Simulation summary

B2 PdAl (space group Pm-3m) (-0.8% biaxial strain in the (001) plane) was studied in GW (G₀W₀@PBEsol), where its density of states within about 0.2 eV of the Fermi level equals 0.316 states/eV per atom and its mean Fermi velocity equals 10.36 10⁵ m/s. PdCu2Al3 (space group P4/mmm, No. 123) was studied in revTPSS, where its density of states within about 0.2 eV of the Fermi level equals 0.240 states/eV per atom. layered perovskite Sr2MoO4 (+2.4% shear strain between [110] and [001]) was studied in r2SCAN, where its density of states within about 0.2 eV of the Fermi level equals 0.336 states/eV per atom, its energy relative to the unstrained cell equals 1.616 meV/atom and its shear stress equals 1.529 GPa. Within BEEF-vdW, ZrScC4 (space group P6/mmm, No. 191) is found to have a density of states within about 0.2 eV of the Fermi level of 0.274 states/eV per atom. Hg2PbBi5 (space group Cm) (+2.4% biaxial strain in the (010) plane, other dimensions held) was studied in WC, where its density of states within about 0.2 eV of the Fermi level equals 0.485 states/eV per atom. Within r²SCAN+rVV10, Y4Ag2ZnGa (space group R-3m, No. 166) is found to have a density of states within about 0.2 eV of the Fermi level of 0.640 states/eV per atom. Pd2Si3 (space group P63/mmc) was studied in HSE06, where its density of states within about 0.2 eV of the Fermi level equals 0.215 states/eV per atom. NbMo3CN3 (space group P3m1, No. 156) (+0.8% biaxial strain in the (0001) plane) was studied in LAK, where its density of states within about 0.2 eV of the Fermi level equals 0.318 states/eV per atom.